formula  system  theory  In–C(ligand) Wiberg bond index  lowest In–O(H2O) WBI  largest In–O(water) Wiberg bond index
[In(CN)(H2O)5]²⁺ dissolved in water  octahedral, singlet, ligand bound by 1 C; ligand, in any protonation state: cyanide  ωB97M-V/SMD//B3LYP-D4 with no outer waters  0.66  0.29  0.30